DFT results

Cl2OPd2 [I41/amd], (0 0 1) surface / r²SCAN+rVV10 (remark: may be polar) / specific surface energy 0.90 J/m²
InS [P63/mmc] / G0W0 from r²SCAN (with r²SCAN's spin-orbit coupling added) / theoretical smallest direct gap from G0W0 with spin-orbit coupling 2.04 eV / theoretical energy difference between the lowest direct and fundamental quasiparticle gaps (G₀W₀ including spin–orbit coupling) 0.00 eV
Sc3Rh2Ir [P-3m1] / phonons alone in r²SCAN, at 300 K / mean free path of conduction electrons at 300 K with the r2SCAN meta-GGA 49.2 nm
K2Pb2S3 [I213] / r2SCAN / volume per atom 32.1 Å3/atom
Ag44O15 [P2/m] / r2SCAN / volume per atom 15.2 Å3/atom
HMgP [C2] / r²SCAN+rVV10 / net spin moment 0.00 μB per atom
BrH2LiSr [P4/nmm] / r2SCAN / formation energy from the elements -1.06 eV atom⁻¹
Br6Li2Pd [P-31m] / r²SCAN+rVV10 / min. optical phonon freq. 51 cm^-1 / highest zone-centre vibrational frequency including the LO shift 300 cm^-1 / total hyperbolic bandwidth 44 cm^-1 / frequency of the softest polar mode 127 cm^-1
Ir2P2Rb [I4/mmm] / r²SCAN+rVV10 / net spin moment 0.00 μB per atom
GaHfN2Ta2 [P63/mmc] / r2SCAN / mass density 13.47 g/cm3 / energy above the convex hull of competing phases 120 meV per atom / E_coh 6.86 eV atom⁻¹ / N(EF) 0.40 per eV per atom
Li5PdSe [P4/mmm] / r2SCAN / mass density 3.25 g/cm3 / E_coh 2.75 eV atom⁻¹ / N(EF) 0.204 per eV per atom
BaCu2Si [P63/mmc] / r²SCAN+rVV10 / formation energy from the elements -0.29 eV atom⁻¹